{"compound": "Fr2CeAg2Te4", "space_group": "C2/m", "method": "r2SCAN+rVV10 shifted to the HSE06 gap", "refractive index at long wavelengths": 2.77, "electronic permittivity": 7.66, "refractive index at 589 nm": 2.78, "birefringence at long wavelengths": 0.437, "birefringence at 589 nm": 0.159, "onset of direct absorption at 1 per μm [eV]": 1.10}
{"compound": "triclinic Cs2Cu2P6O18·8H2O", "space_group": "P-1", "method": "r2SCAN shifted to the HSE06 gap", "refractive index at long wavelengths": 1.50, "electronic permittivity": 2.25, "refractive index at 589 nm": 1.51, "birefringence at long wavelengths": 0.041, "birefringence at 589 nm": 0.042, "Abbe number": 91}
{"compound": "monoclinic Au2Rb8O3", "space_group": "C2/m", "method": "r2SCAN+rVV10 shifted to the HSE06 gap", "refractive index at long wavelengths": 1.92, "electronic permittivity": 3.67, "refractive index at 589 nm": 2.31, "birefringence at long wavelengths": 0.067, "birefringence at 589 nm": 0.131, "onset of direct absorption at 1 per μm [eV]": 2.12}
{"compound": "Rb2Pd3Se4", "space_group": "Fddd", "method": "r2SCAN+rVV10 shifted to the HSE06 gap", "refractive index at long wavelengths": 2.78, "electronic permittivity": 7.71, "refractive index at 589 nm": 3.49, "birefringence at long wavelengths": 0.166, "birefringence at 589 nm": 0.636, "onset of direct absorption at 1 per μm [eV]": 1.84}
{"compound": "monoclinic PaTl2Br6", "space_group": "P21/c", "method": "r2SCAN+rVV10 shifted to the HSE06 gap", "refractive index at long wavelengths": 1.92, "electronic permittivity": 3.70, "refractive index at 589 nm": 1.96, "birefringence at long wavelengths": 0.010, "birefringence at 589 nm": 0.011, "Abbe number": 32}
{"compound": "LaIn2PuTe4", "space_group": "P2/m", "method": "r2SCAN+rVV10 shifted to the HSE06 gap", "refractive index at long wavelengths": 3.38, "electronic permittivity": 11.4, "refractive index at 589 nm": 3.78, "birefringence at long wavelengths": 0.020, "birefringence at 589 nm": 0.153, "onset of direct absorption at 1 per μm [eV]": 0.87}
{"compound": "tetragonal PdTlLiF6", "space_group": "P42nm", "method": "r2SCAN shifted to the HSE06 gap", "refractive index at long wavelengths": 1.66, "electronic permittivity": 2.77, "refractive index at 589 nm": 1.70, "birefringence at long wavelengths": 0.039, "birefringence at 589 nm": 0.035, "Abbe number": 21}
{"compound": "orthorhombic ZnAu2S4O16", "space_group": "Fdd2", "method": "r2SCAN shifted to the HSE06 gap", "refractive index at long wavelengths": 1.87, "electronic permittivity": 3.49, "refractive index at 589 nm": 1.94, "birefringence at long wavelengths": 0.274, "birefringence at 589 nm": 0.348, "Abbe number": 14}
{"compound": "monoclinic MnPbCl5", "space_group": "C2/c", "method": "r2SCAN+U+rVV10 shifted to the HSE06 gap", "refractive index at long wavelengths": 2.05, "electronic permittivity": 4.21, "refractive index at 589 nm": 2.19, "birefringence at long wavelengths": 0.260, "birefringence at 589 nm": 0.373, "onset of direct absorption at 1 per μm [eV]": 2.37}
{"compound": "Ag(XeF2)2(PF6)", "space_group": "I4/mcm", "method": "r2SCAN+rVV10 shifted to the HSE06 gap", "refractive index at long wavelengths": 1.86, "electronic permittivity": 3.45, "refractive index at 589 nm": 2.02, "birefringence at long wavelengths": 0.195, "birefringence at 589 nm": 0.254, "Abbe number": 5.2}
{"compound": "rhombohedral KFrAt2", "space_group": "R-3m", "method": "r2SCAN+rVV10 shifted to the HSE06 gap", "refractive index at long wavelengths": 1.81, "electronic permittivity": 3.29, "refractive index at 589 nm": 1.87, "birefringence at long wavelengths": 0.012, "birefringence at 589 nm": 0.016, "Abbe number": 20}
{"compound": "orthorhombic SrSe3", "space_group": "Aea2", "method": "r2SCAN+rVV10 shifted to the HSE06 gap", "refractive index at long wavelengths": 2.60, "electronic permittivity": 6.76, "refractive index at 589 nm": 2.94, "birefringence at long wavelengths": 0.101, "birefringence at 589 nm": 0.424, "onset of direct absorption at 1 per μm [eV]": 1.22}